Computed values

- Rh3Cu on Rh(111) at 170 °C: RPBE harmonic vibrations C-O stretch of atop CO 2021 cm⁻¹
- Pt overlayer on Ru/Ir(111) (+2% applied strain, 50 °C): RPBE harmonic vibrations C-O stretch of atop CO 2059 cm⁻¹